Q: What does r²SCAN give for an intact O2 molecule in the interstitial space of amorphous In–Ga–Zn oxide (In/Ga/Zn = 1/1/2) (at a site beside a void where it rests at charge 0 as a triplet O2 molecule, with O bonded to no metal, and O bonded to no metal, Fermi level at the conduction band minimum, against O2 gas) (remark: a learned potential made the glass; not checked against measurements, and a related check on crystals missed; without dispersion; one site in one model)?
A: The defect formation energy, q = 0 is 0.71 eV.

Task: estimate the r²SCAN result for Sn incorporated on the Ba sublattice (Sn_Ba) in rhombohedral barium titanate.
Answer: QTAIM charge of the Sn atom with the defect in the +2 charge state 2.38 e and QTAIM charge of the Sn atom with the defect in the 0 charge state 1.45 e

Task: estimate the r²SCAN result for interstitial K (K_i) in cubic scandium oxide (Ia-3) (in the lowest form on its migration path) (remark: a rival form or path lies close; not checked against measurements).
Answer: relaxation volume (charge state +1, electron reservoir at the VBM) 16.4 Å3 and charge-state +1 relaxation volume, Fermi level pinned to the conduction band edge 17.8 Å3

Q: What does ωB97M-V/SMD//B3LYP-D4 give for the aqueous cleavage of the B-O bond of [BF3-OSiH3]⁻ (a cluster model of borosilicate glass) by water (3 further explicit waters, in pure water, direct path with no adduct) (remark: this method missed its lab check; the change with temperature is unreliable)?
A: The Gibbs free energy barrier at 80 °C (largest rise from the reactants or any preceding minimum) is 164.8 kJ/mol, the log10 of the Eyring rate constant per bond (s⁻¹) in pure water at 80 °C is -11.5, the Gibbs free energy barrier at 160 °C (largest rise from the reactants or any preceding minimum) is 174.9 kJ/mol and the log10 of the Eyring rate constant per bond (s⁻¹) in pure water at 160 °C is -8.1.

Q: What does r²SCAN give for an In atom (with a share of the trapped electrons; neighbours O at 2.10, 2.13, 2.15 and 2.26 Å; nearest metal In at 2.67 Å; 4.56 Å from the defect) at interstitial H (charge -1; as a hydroxyl; nearest metals In at 2.6 Å, Zn at 2.6 Å, In at 2.6 Å, In at 2.9 Å and Zn at 2.9 Å) in indium zinc oxide (amorphous, 1 In per 1 Zn) (remark: not checked against measurements; a learned potential made the glass; metals trap two of the electrons, and in HSE06 such forms are almost never as stable as charge +1; includes a lasting rearrangement of the glass; without the cell's charged background, about 0.2 eV higher per unit of positive charge; with the core hole its sign may differ)?
A: The initial-state contribution to the In 1s binding energy shift from the average over In atoms in the defect-free film is 0.12 eV and the In 1s binding energy shift in the initial-state approximation, relative to the same atom without the defect is 0.14 eV.

Task: estimate the HSE06-D3(BJ) result for the band of the O-H stretch of weakly hydrogen-bonded OH bonded to Al (4 modes per cell) at the reacting site before the step O-H* + HfCl4 → O-HfCl3* + HCl on AlN(10-10) with all Al on-top sites singly occupied by OH and all N on-top sites by H (0.9 nm² cell).
Answer: intensity-weighted band centre (harmonic) 3813 cm⁻¹

Q: What does PBEsol at r2SCAN's lattice give for Mn incorporated on the Ga sublattice neighboring interstitial Be (Mn_Ga–Be_i) in gallium nitride (charge +2, Cs symmetry)?
A: The average Be–N bond length over 3 bonds to the defect Be is 1.678 Å.

Q: What does HSE give for Cl on Sb's site in Al8SbAs7 (F-43m) (an ordered alloy) (remark: a charge may not be stable)?
A: The (2+/+) thermodynamic transition level above the valence band edge is 1.30 eV, the (2+/+) thermodynamic transition level below the conduction band edge is 0.37 eV, the (+/0) thermodynamic transition level above the valence band edge is 1.39 eV and the (+/0) thermodynamic transition level below the conduction band edge is 0.27 eV.

Task: estimate the harmonic transition-state theory on r2SCAN+rVV10//rev-vdW-DF2 result for the reaction Ru(Me-amd)2(CO)2* → Ru(Me-amd)2(CO)* + CO* on Al-terminated RuAl(100) precovered with 4.3 C2H5 per nm² (1.61 nm² cell, Me-amd: N,N'-dimethylacetamidinate) (remark: the same calculation in rev-vdW-DF2 missed its lab check on clean surfaces' barriers; may be too fast, as any rise to the separated fragments isn't counted).
Answer: log10 of the forward rate constant in s⁻¹ at 200 °C -9.7, log10 of the forward rate constant in s⁻¹ at 300 °C -6.7, log10 of the forward rate constant in s⁻¹ at 400 °C -4.5 and log10 of the reactive sticking probability at 300 °C, assuming no blocking by the layer -17.3

Task: estimate the HSE result for N_O with added H near the a-SiO2/a-InGaZnO4 interface (6.3 Å into the amorphous InGaZnO4 from interface 2) (remark: one site in one model).
Answer: total spin magnetic moment (q = 0) 0.00 μ_B

Task: estimate the r2SCAN molecular dynamics result for the recoil ejection of NH3 from the surface of reconstructed NH2- and NH-terminated amorphous Si3N4 surface with 3.4 HCl/nm² added (kick along the outward normal to the group NH3 as a whole, which has 1 N-Si bond to the surface and whose N lies 2.00 Å below the highest atom, 1.16 nm² cell at 0 K, one trajectory after a recoil of 4.206 eV) (remark: may be off, as the trajectory didn't conserve energy well; a learned potential made the glass).
Answer: ΔPE at 8.12 fs 1.16 eV, ΔPE at 18.6 fs 2.40 eV, ΔPE at 32.1 fs 3.17 eV, ΔPE at 50.1 fs 3.37 eV, ΔPE at 74.02 fs 3.01 eV and ΔPE at 98.02 fs 3.00 eV

Task: estimate the r²SCAN result for a Zn atom (bonded to 4 O at 1.90 to 2.04 Å) in amorphous multicomponent oxide with In, Ga and Zn cations in a mole ratio of 1:2:1 (defect-free, quenched sample 6) (remark: such values missed their lab check; a learned potential made the glass).
Answer: ⁶⁷Zn NQCC (C_Q) 24.7 MHz and electric field gradient asymmetry parameter 0.56

Task: estimate the HSE result for Li incorporated on the Ga sublattice neighboring interstitial Li (Li_Ga–Li_i) in monoclinic gallium oxide (charge 0, spin 1/2, on the Ga site with 4 O at a mean 1.84 Å, about C1 symmetry, nucleus: O with 2 Ga at 1.88 to 2.00 Å and 1 Li at 1.90 Å, with the most spin) (remark: a lower, rearranged state exists).
Answer: site-projected net spin of p character (PAW sphere) 0.655 electrons

Q: What does HSE06 on r2SCAN geometries give for an O atom (bonded to 3 Ga at 1.88 to 1.92 Å) in amorphous In-Ga-Zn oxide (In:Ga:Zn = 1:3:6) (defect-free, quenched sample 8) (remark: such values missed their lab check; a learned potential made the glass)?
A: The C_Q(¹⁷O) is 4.66 MHz.

Task: estimate the r2SCAN+rVV10 result for a single Zn adatom on bare InP(110) (remark: this method missed its lab check on metal adatoms; one such structure, met by chance).
Answer: E_ad from the free atom, after surface incorporation or rearrangement -1.524 eV

Task: estimate the optB88-vdW//rev-vdW-DF2 result for the CCCHC(CF)O* → CCCHC(C)O* + F* step on a θ-CuAl2(101) slab with mixed Al/Cu termination (remark: not checked against measurements).
Answer: energy of reaction with all species adsorbed separately -2.03 eV